{"compound": "the reaction Ti(CH3CH(CH3)O)4* → Ti(CH3CH(CH3)O)3(CH3C(CH3)O)* + H* on Si-terminated C54-TiSi2(111)", "method": "RPBE//rev-vdW-DF2", "remark": "this method puts whole depositions too far uphill", "reaction energy with each species adsorbed separately [eV]": 0.77}